Compound  Space group  System  Theory  Result
thallium nickelate (TlNiO3)  Pnma  (100) surface, 10.6 Å thick layer  r2SCAN meta-GGA  D(E) averaged from about 0.2 eV below to about 0.2 eV above E_F 0.154 states/eV per atom; spin polarisation near the Fermi level 97.39 %; maximum spin magnetic moment on a single atom 0.945 μB
Al8Ni7Rh  Fd-3m  large pair separation  r2SCAN-L  D(E) averaged from about 0.4 eV below to about 0.4 eV above E_F 0.450 states/eV per atom
MoPt4  I4/m  -  r2SCAN meta-GGA  formation energy per atom -0.28 eV/atom
Mn3CrGa2  Amm2  -  MACE-MPA-0 (machine-learned potential)  cell volume per atom 12.5 Å^3/atom
LaO6Sc2Y  Pmn21  neutral Sc-on-Y antisite (Sc_Y), 40-atom supercell  HISS  theoretical maximum gap around the Fermi energy 7.000 eV; theoretical E_gap (HOMO-LUMO) 7.000 eV
Ag2CuSbSe4  I-42m  (100) surface, 11.5 Å film  DFT (PBEsol)  surface energy σ 0.46 J m⁻²
C2RuSc  P4/nmm  -  HISS  theoretical bandgap 0.00 eV
TiMoC  R3m  (11-20) surface, 6.0 Å film  MS-PBEl  D(E) averaged from about 0.2 eV below to about 0.2 eV above E_F 0.838 states/eV per atom
indium orthophosphate (InPO4)  I41/amd  Ge-on-In substitution (Ge_In), 1-in-6 replacement  r2SCAN+D3(BJ)-ATM  total spin magnetic moment of the cell 1 μB; maximum spin magnetic moment on a single atom 0.277 μB
two-layer pseudowollastonite (monocalcium silicate)  -  Cu-on-Ca substitution (Cu_Ca) (site 2 of 2), 1-in-6 replacement  N12  total spin magnetic moment of the cell 1 μB; maximum spin magnetic moment on a single atom 0.596 μB
SrSi2-type barium silicide  -  -  DFT-LDA  theoretical E_gap (HOMO-LUMO) 0.057 eV
C3Si11  Cm  Sn-on-Si substitution (Sn_Si) (site 7 of 11), 1-in-33 replacement  HSE06 hybrid DFT  D(E) averaged from about 0.4 eV below to about 0.4 eV above E_F 0.096 states/eV per atom